Simulation summary

Formula; Space group; System; Method; Work function [eV]; experimental value
Hg; P63/mmc; (10-10) surface, 11.0 Å film; DFT (PBEsol); 4.61; Hg (solid, R-3m): work function = 4.43 eV (polycrystal, 173 K)
GdSi; -; (010) film, about 8 Å thick, with La for the outermost Gd; DFT (r2SCAN); 2.39; -